At the Boltzmann equation in r2SCAN level, YZrO₃ (space group #5) shows a Wigner coherence term as a fraction of the total lattice thermal conductivity at room temperature (r2SCAN, Boltzmann transport) of 29.00 %, a highest-to-lowest directional ratio of lattice thermal conductivity κ_l at room temperature obtained by solving the BTE with r2SCAN force constants of 1.10, a κ_lat along the lowest-conductivity axis (T = 300 K, BTE, r²SCAN) of 2.53 W m⁻¹ K⁻¹, a mean fractional phonon linewidth at room temperature from r²SCAN Boltzmann transport calculations of 3.80 % and an average κ_L at room temperature (BTE, r2SCAN) of 2.66 W m⁻¹ K⁻¹.

According to a model fitted to full electron-phonon transport (PBEsol, on bands fitted to HSE06's, with spin-orbit coupling), Al5As3Se2S (space group Pmm2) (carriers: both) has a maximum p-type power factor (direction-averaged, from a model fitted to full matrix elements) of 7.8 μW/(cm K²).